Simulation summary

r2SCAN meta-GGA predicts that CuBiSrOSe<sub>2</sub> [P2<sub>1</sub>/m, no. 11] has an electron effective mass along b of 0.16 m₀, an electron effective mass along the a axis of 1.9 m₀ and an out-of-plane (⊥ ab) electron effective mass m* of 16 m₀.